bare (0001) β-Si3N4, surface N atom (bonded to 2 Si, and to O of the adsorbate; 0.3 Å below the adsorbate-free surface's top heavy atom) beside intact adsorbed O2, coverage 0.67 per nm² | HSE06 ΔSCF on r2SCAN+rVV10 geometries (remark: its lab check passed, but had no case like this; the surface is metastable, as it has a lower form; at best metastable, as a reacted form is lower) | N 1s core ionization energy (relative to the vacuum level of the surface with no adsorbate, calibrated using one experimental peak): 405.33 eV | N 1s CLS relative to the substrate component: 2.67 eV